Simulation summary

According to hybrid DFT (HSE06), Tl$_2$HfI$_5$Br [I4mm, no. 107] has a computed band gap of 2.65 eV.